First-principles data

DFT (PBEsol) predicts that FeKO3 (R-3) has a volume per atom of 13 Å³ per atom.
r2SCAN meta-GGA predicts that AsGeNi5 (P4/mmm) has a volume per atom of 12 Å³ per atom.